Calculated properties

According to DFT-r2SCAN, a configurationally random alloy of (GaxY1−x)2Se3 (x = 0.75) (Cc) (remark: The cell didn't keep the structure that is given, since its atoms moved up to 1.9 Å from their sites, so its values are those of a distorted form) has an energy of mixing of 3.3 meV atom⁻¹, a solid-solution interaction parameter W of 0.044 eV per shared site, a crystal density of 4.70 g cm⁻³ and a volume in excess of the Vegard's law prediction of -3.4 %.
At the PBE0 level, N on O's site next to S on O's site in wurtzite ZnO (P63mc) (remark: N_O–S_O can rearrange into a lower defect) shows a complex binding energy (energy released on pairing) for N_O^2+ + S_O^0 ⇌ (N_O–S_O)^2+ of 1.07 eV, a complex binding energy (energy released on pairing) for N_O^+ + S_O^0 ⇌ (N_O–S_O)^+ of 0.82 eV, a complex binding energy (energy released on pairing) for N_O^0 + S_O^0 ⇌ (N_O–S_O)^0 of 0.23 eV and a complex binding energy (energy released on pairing) for N_O^- + S_O^0 ⇌ (N_O–S_O)^- of 0.01 eV.